crystal  space group  functional  θD from the mean sound velocity [K]
NbRh2Al  P4/mmm  PBEsol  474.8